Compound; Symmetry; Method; Remark; Result
IrPd₃Zn₄; P4/mmm; r2SCAN; -; D(E) averaged from about 0.2 eV below to about 0.2 eV above EF 0.241 states/eV per atom
Sc2RuPt; P4/mmm; HSE06; doubtful; average vF 6.821 10⁵ m/s